DFT results

Compound & Symmetry & Case & Method & Result \\
\hline
(100)-oriented tetragonal ZrCaP surface & No. 129 & d$_{slab}$ = 10.3 Å & r2SCAN & electronic DOS in a window of about ±0.2 eV centered on the Fermi energy 0.563 states/eV per atom \\
monoclinic ZnPt$_4$Ir$_2$La$_2$ & No. 12 & - & PBEsol & electronic DOS in a window of about ±0.4 eV centered on the Fermi energy 0.783 states/eV per atom; mixing enthalpy with respect to P$\bar{3}$m1 La$_2$Pt$_6$Zn and P$\bar{3}$m1 La$_2$Ir$_6$Zn 58.12 meV atom⁻¹ \\
Co$_2$Si$_3$ & - & film with its surfaces parallel to the (0001) planes, approximately 9 Å thick & PBEsol & vacuum work function 4.68 eV \\
(010)-oriented orthorhombic VRbO$_3$ surface & No. 57 & d$_{slab}$ = 5.7 Å & PET-OMAD-S (machine-learned potential) & surface energy per unit area 0.22 J m⁻² \\
Ga3AlPAs3 & Pmm2 & neutral P-on-Al antisite, 32-atom cell, from the pure elements & SevenNet-l3i5 (machine-learned potential) & defect formation enthalpy ΔH$_f$ 2.22 eV \\
(100)-oriented monoclinic Ir$_2$RhTe$_6$ surface & No. 12 & d$_{slab}$ = 10.0 Å & PET-OMat-S (machine-learned potential) & surface energy per unit area 0.51 J m⁻² \\
(11$\bar{2}$0)-oriented rhombohedral ZnRhSr$_2$ surface & No. 160 & d$_{slab}$ = 6.5 Å & r2SCAN & mean NN distance 2.749 Å; vertical distance between the film's topmost and bottommost nuclei 4.292 Å; shortest nearest-neighbor distance 2.386 Å \\
tetragonal ZnMn$_6$GeN$_2$ & No. 123 & neutral N on the Zn site, supercell of 40 atoms & HSEsol & total spin magnetic moment of the cell 92.91 μB; maximum local spin moment 3.814 μB \\
SnGe2 & Imma & (110) surface, 4.0 Å film, hydrogen-capped & r2SCAN+rVV10 & ionisation energy 5.80 eV \\
cubic SnTiSrBaO$_6$ & No. 216 & - & WC & E$_{form}$ -2.86 eV per atom \\
orthorhombic Ni$_5$PtFe$_2$ & No. 55 & - & EAM (force field) & shear modulus (VRH average) 64.48 GPa; VRH-averaged elastic modulus E 172.4 GPa; highest zone-center phonon frequency of the computed cell 303.4 cm^-1; Poisson's ratio from the Hill-averaged bulk and shear moduli 0.337; polycrystalline P-wave velocity 4.872 km s⁻¹; transverse sound velocity v$_t$ of the polycrystalline aggregate 2.414 km s⁻¹ \\
(110)-oriented cubic MoNb surface & No. 227 & d$_{slab}$ = 9.0 Å & r2SCAN & surface energy per unit area 2.64 J m⁻² \\